Calculated properties

| formula | symmetry | case | theory | lowest optical phonon frequency at Γ (imaginary shown as negative) [cm⁻¹] |
|---|---|---|---|---|
| Cu5SnSb | P4/mmm | - | PET-OMat-S (machine-learned potential) | 73.82 |
| tetragonal Ga4BAs5 | #119 | uniaxial [100] strain of -2% | CHGNet 0.3.0 (machine-learned potential) | 21.90 |